DFT results

r²SCAN + Boltzmann transport with a constant mean free path gives Au<sub>2</sub>PbP<sub>2</sub> (Cmcm) (structure optimized with r2SCAN, axes chosen so that b > c > a) (remark: this method missed its lab check; the bands' parts of the mean Hall coefficient nearly cancel, so unequal scattering could change even its sign) an apparent carrier conc. n<sub>Hall</sub> at 295 K (from magnitude of avg. R<sub>H</sub>) of 5.70 ×10²² cm⁻³ and a Hall mobility per nm of mean free path at 295 K of 0.692 cm²/Vs.
DFT (r2SCAN) predicts that a substitutional Ni dopant (Ni<sub>C</sub>) in C (Fd-3m) has a Bader charge of the Ni atom in charge state +2 of 0.66 e, a Bader charge of the Ni atom in charge state +1 of 0.66 e, a Bader charge of the Ni atom in charge state -1 of 0.65 e and a Bader charge of the Ni atom in charge state -2 of 0.55 e.
DD-PBE0 gives self-trapped holes (a peroxide at charge +2) in amorphous In-Ga-Zn oxide (In:Ga:Zn = 1:4:1) (on atoms within a few Å of an O site at the top of the valence band, originally bonded to Ga at 1.84 Å, Zn at 2.04 Å, Ga at 2.18 Å, In at 2.27 Å) (remark: a learned potential made the glass; not checked against measurements, and a related check on crystals missed; a single hole may be bound too weakly; one site in one model; includes a lasting rearrangement of the glass) an effective correlation energy U_eff of -0.30 eV.
LAK on r²SCAN geometries gives an H atom (neighbours Zn at 1.68 Å (which has 5 O); nearest O at 2.38 and 2.49 Å) with the most spin in its sphere at interstitial H (charge 0; as H on metal; nearest metals Zn at 1.7 Å, Zn at 2.4 Å, Ga at 2.6 Å, Zn at 2.9 Å and Ga at 3.0 Å) in a-Ga-Zn-O (cation ratio Ga:Zn = 1:1) (remark: a learned potential made the glass; this form is never the stable one in HSE06) a s contribution to the local spin moment in the PAW sphere of 0.236 electrons.